Simulation summary

With r²SCAN+D3(BJ), we obtain for orthorhombic Sc2S2BrI (Pmm2) a lowest q = 0 optical phonon frequency ν_opt (minus sign if imaginary) of 57.62 cm⁻¹.
With MEAM (force field), we obtain for tetragonal FeMn4 (I4/m) (8 GPa) a mean atomic volume of 12 Å3/atom.